First-principles data

According to r2SCAN+rVV10, an uncharged 180° domain wall in a CuInP2S6-type monolayer of CuInP2Se6 (started between two rows of mobile ions, two walls per 4 cells) (remark: not checked against measurements; the wall may be at a saddle, and functionals differ widely) has a domain-wall energy per unit length (negative when stripes are favoured) of -4.75 meV/Å, a wall width (from the steepest gradient between rows) of 5.6 Å and a max. polar off-centering between DWs divided by the monodomain value of 1.